DFT results

monoclinic ZrO2, Ag_Zr, charge 0, spin 1/2, about C1 symmetry, nucleus: O with 3 Zr at 2.08 to 2.18 Å and 1 O at 2.36 Å, 2.36 Å from the atom with the most spin by HSE (remark: a lower, rearranged state exists) -> ¹⁷O A-tensor eigenvalue of smallest magnitude -5.78 MHz, principal component of A(¹⁷O) with the second-largest magnitude -6.49 MHz, largest-magnitude principal value of the ¹⁷O hyperfine tensor -95.0 MHz, core contribution to the ¹⁷O Fermi contact term 25.2 MHz
m-HfO2, W_Hf-Zr_Hf pair, charge 0, spin 1, about C1 symmetry, nucleus: O with 1 Zr at 2.04 Å, 1 W at 2.05 Å and 1 Hf at 2.11 Å, 2.05 Å from the atom with the most spin by HSE -> ¹⁷O A-tensor eigenvalue of smallest magnitude 2.92 MHz, principal component of A(¹⁷O) with the second-largest magnitude -3.35 MHz, largest-magnitude principal value of the ¹⁷O hyperfine tensor 7.58 MHz, core contribution to the ¹⁷O Fermi contact term 2.31 MHz
alpha-quartz SiO2, Hf_Si-Sn_Si pair, charge -1, spin 1/2, about C1 symmetry, nucleus: O with 1 Hf at 1.87 Å and 1 Sn at 1.99 Å, 1.99 Å from the atom with the most spin by HSE (remark: a lower, rearranged state exists) -> ¹⁷O A-tensor eigenvalue of smallest magnitude -10.3 MHz, principal component of A(¹⁷O) with the second-largest magnitude -10.5 MHz, largest-magnitude principal value of the ¹⁷O hyperfine tensor -16.9 MHz, core contribution to the ¹⁷O Fermi contact term 1.11 MHz
α-Al2O3, Tc_Al, charge +3, spin 1/2, about C1 symmetry, nucleus: O with 1 Tc at 1.85 Å and 3 Al at 1.93 to 2.13 Å, 1.85 Å from the atom with the most spin by HSE -> ¹⁷O A-tensor eigenvalue of smallest magnitude 10.6 MHz, principal component of A(¹⁷O) with the second-largest magnitude 14.8 MHz, largest-magnitude principal value of the ¹⁷O hyperfine tensor -44.8 MHz, core contribution to the ¹⁷O Fermi contact term 13.4 MHz
HfSiO4 (I41/amd, tetragonal), Fe_Hf, charge +1, spin 7/2, about C1 symmetry, nucleus: O with 1 Si at 1.69 Å and 1 Fe at 2.12 Å, 2.12 Å from the atom with the most spin by HSE -> ¹⁷O A-tensor eigenvalue of smallest magnitude -5.55 MHz, principal component of A(¹⁷O) with the second-largest magnitude -5.97 MHz, largest-magnitude principal value of the ¹⁷O hyperfine tensor -45.3 MHz, core contribution to the ¹⁷O Fermi contact term 13.6 MHz
A-La2O3, Cr_La, charge +1, spin 1, about C3v symmetry, nucleus: O with 1 Cr at 1.77 Å and 3 La at 2.62 to 2.69 Å, 1.77 Å from the atom with the most spin, mean of 3 alike by HSE -> ¹⁷O A-tensor eigenvalue of smallest magnitude 5.69 MHz, principal component of A(¹⁷O) with the second-largest magnitude 9.54 MHz, largest-magnitude principal value of the ¹⁷O hyperfine tensor -11.2 MHz, core contribution to the ¹⁷O Fermi contact term 0.12 MHz
rutile GeO2 (P42/mnm), Ga on Ge's site next to Si on Ge's site, charge +1, spin 1, about Cs symmetry, nucleus: O with 2 Ge at 1.98 to 2.01 Å and 1 Ga at 2.10 Å, with the most spin by HSE -> ¹⁷O A-tensor eigenvalue of smallest magnitude 35.9 MHz, principal component of A(¹⁷O) with the second-largest magnitude 36.6 MHz, largest-magnitude principal value of the ¹⁷O hyperfine tensor -156 MHz, core contribution to the ¹⁷O Fermi contact term 55.1 MHz
ordered Hf0.5Zr0.5O2 (Pc, monoclinic), Fe_Hf, polar orthorhombic phase, Hf and Zr in alternate (001) planes, charge +1, spin 5/2, about C1 symmetry, nucleus: O with 2 Hf at 2.02 to 2.21 Å and 1 Zr at 2.16 Å, 4.0 Å from the atom with the most spin by HSE (remark: a lower, rearranged state exists) -> ¹⁷O A-tensor eigenvalue of smallest magnitude -0.19 MHz, principal component of A(¹⁷O) with the second-largest magnitude -0.28 MHz, largest-magnitude principal value of the ¹⁷O hyperfine tensor -8.13 MHz, core contribution to the ¹⁷O Fermi contact term 2.12 MHz
MgO (Fm-3m, cubic), F_O-V_Mg pair, charge 0, spin 1/2, about C4v symmetry, nucleus: O with 6 Mg at 2.08 to 2.14 Å, 2.94 Å from the atom with the most spin, mean of 4 alike by HSE (remark: HSE06, which gave the structure, may spread the hole too far) -> ¹⁷O A-tensor eigenvalue of smallest magnitude 2.79 MHz, principal component of A(¹⁷O) with the second-largest magnitude 2.82 MHz, largest-magnitude principal value of the ¹⁷O hyperfine tensor -12.0 MHz, core contribution to the ¹⁷O Fermi contact term 3.96 MHz
zircon-type ZrSiO4, V_O-H_i pair, charge -2, spin 1/2, about C1 symmetry, nucleus: O with 1 Si at 1.62 Å and 2 Zr at 2.19 to 2.21 Å, 3.71 Å from the atom with the most spin by HSE -> ¹⁷O A-tensor eigenvalue of smallest magnitude -4.19 MHz, principal component of A(¹⁷O) with the second-largest magnitude -4.40 MHz, largest-magnitude principal value of the ¹⁷O hyperfine tensor -10.8 MHz, core contribution to the ¹⁷O Fermi contact term 1.27 MHz
cubic Y2O3, N_O-V_Y pair, charge 0, spin 1, on the Y site with 6 O at a mean 2.28 Å, about C1 symmetry, nucleus: O with 3 Y at 2.13 to 2.24 Å, 3.56 Å from the atom with the most spin by HSE -> ¹⁷O A-tensor eigenvalue of smallest magnitude -0.14 MHz, principal component of A(¹⁷O) with the second-largest magnitude -0.22 MHz, largest-magnitude principal value of the ¹⁷O hyperfine tensor -1.91 MHz, core contribution to the ¹⁷O Fermi contact term 0.37 MHz
β-Ga2O3 (C2/m), Ca on Ga's site next to Ti on Ga's site, charge +1, spin 1/2, on the Ga site with 6 O at a mean 2.00 Å and the Ga site with 6 O at a mean 2.00 Å, about C1 symmetry, nucleus: O with 3 Ga at 1.86 to 1.95 Å, 2.76 Å from the atom with the most spin by HSE -> ¹⁷O A-tensor eigenvalue of smallest magnitude -0.40 MHz, principal component of A(¹⁷O) with the second-largest magnitude -0.71 MHz, largest-magnitude principal value of the ¹⁷O hyperfine tensor -23.0 MHz, core contribution to the ¹⁷O Fermi contact term 5.98 MHz